First-principles data

Task: estimate the r²SCAN result for Sr$_3$MgIr$_2$O$_9$ (space group #164).
Answer: highest spin moment in any atom-centred sphere 0.79 μB